Simulation summary

amorphous InGaZnO4 with 6.9 OH per nm², surface Ga atom (bonded to 4 O, and to O of the adsorbate; 2.6 Å below the adsorbate-free surface's top heavy atom) beside intact adsorbed H2O, coverage 0.86 per nm²; HSE06 ΔSCF on r2SCAN+rVV10 geometries (remark: its lab check passed, but had no case like this; one small patch, and a learned potential made the glass; the surface is metastable, as it has a lower form; its calibration, in a metal, may not carry over); binding energy E$_b$ of the gallium 2p3/2 level with respect to the vacuum level of the surface without adsorbates (calibrated to one measured line): 1122.39 eV